DFT results

At the r2SCAN+rVV10 level, Sr$_2$GeSe$_4$ in Ama2, #40 shows an energy of formation of -1.51 eV/atom. At the DFT-r2SCAN level, NaNi4P2 in P42/mnm shows an energy of formation of -0.49 eV/atom. At the DFT-r2SCAN level, CeZnGe in P6$_3$/mmc, #194 shows an energy of formation of -0.74 eV/atom. According to r2SCAN+rVV10, CsAgTe$_2$ in C2/m, #12 has an energy of formation of -0.61 eV/atom. At the r2SCAN+rVV10 level, Sc$_7$As$_2$Te$_2$ in Imm2, #44 shows an energy of formation of -1.09 eV/atom. At the DFT-r2SCAN level, CaPt$_3$Ge in P4mm, #99 shows an energy of formation of -0.84 eV/atom. According to r2SCAN+U, AgCoF$_5$ in C2/c, #15 has an energy of formation of -1.79 eV/atom. According to r2SCAN+rVV10, melilite-type Ba$_2$ZnGe$_2$OS$_6$ has an energy of formation of -1.48 eV/atom. At the HSEsol level, NaZn$_2$InTe$_4$ in I$\bar{4}$, #82 shows an energy of formation of -0.59 eV/atom. According to HSE06+D3, Si$_2$Te in Cmcm, #63 has an energy of formation of 0.01 eV/atom. According to vdW-DF-cx, CaZn2Sb2 in P-3m1 has an energy of formation of -0.45 eV/atom. At the DFT-r2SCAN level, ScIr$_2$B$_2$ in Fddd, #70 shows an energy of formation of -0.72 eV/atom. According to r2SCANh, HgCdO$_2$ in C2/m, #12 has an energy of formation of -0.83 eV/atom. At the r2SCAN+D4 level, TiOF in P4/mmm shows an energy of formation of -3.42 eV/atom. At the DFT-HSE06 level, AgMg$_2$AlS$_4$ in Pmn2$_1$, #31 shows an energy of formation of -1.25 eV/atom. According to DFT-r2SCAN, Hg$_8$Pb$_3$ in P$\bar{1}$, #2 has an energy of formation of 0.02 eV/atom. According to DFT-r2SCAN, KAlTiO$_4$ in P31c, #159 has an energy of formation of -3.05 eV/atom. At the DFT-r2SCAN level, PrZnGa in P6$_3$/mmc, #194 shows an energy of formation of -0.62 eV/atom. At the DFT-r2SCAN level, PrPdSn in P$\bar{6}$2m, #189 shows an energy of formation of -0.95 eV/atom. According to DFT-r2SCAN, ScInN$_2$ in Pmc2$_1$, #26 has an energy of formation of -0.99 eV/atom. According to r2SCAN+rVV10, Tb$_6$CoTe$_2$ in Pmc2$_1$, #26 has an energy of formation of -0.77 eV/atom. According to DFT-r2SCAN, Au2InGaO4 in P-3m1 has an energy of formation of -1.20 eV/atom. According to DFT-r2SCAN, Tl$_5$Pb$_4$ in I4/mmm, #139 has an energy of formation of -0.02 eV/atom. At the DFT-r2SCAN level, Cr$_5$Si in Cmmm, #65 shows an energy of formation of -0.06 eV/atom.